Simulation summary

When the (100) face of GeSc2SeTe3 in Imm2 (8.7 Å thick layer) is calculated with PBE, the electron affinity is 4.2 eV.

We ran PBEsol on the (010) face of Ga4InAlAs6 in Cm (12.2 Å thick layer) and found that its electron affinity is 4.2 eV.

We ran r2SCAN+rVV10 on the (100) face of Cr3B4 in Immm (7.3 Å thick layer) (remark: doubtful) and found that its work function is 4.8 eV. Measurements on Cr3B4 (Immm) find a work function of 3.12 eV (extrapolated to 0 K from linear high-temperature dependence).

When the (100) surface of MnGaGe in P4/nmm (9.9 Å film) is calculated with PBEsol, the work function is 4.5 eV.